- Na2SiSeO6 [R3], +2.25% biaxial strain in the (11-20) plane: r2SCAN0 calculated minimum direct energy gap 6.508 eV, energy difference ΔE with respect to the unstrained lattice 7.429 meV per atom, ⟨σ_∥⟩ (tension positive) 4.958 GPa
- Nb2MoO8 [Cmm2, #35]: AM05 calculated minimum direct energy gap 1.736 eV
- AuAlSnS4 [I-4, #82]: SCAN+rVV10 calculated minimum direct energy gap 1.360 eV
- ordered Cs0.5K0.5HS [Pm, #6], under biaxial strain of +2% in the (100) plane: evGW@r2SCAN calculated minimum direct energy gap 6.344 eV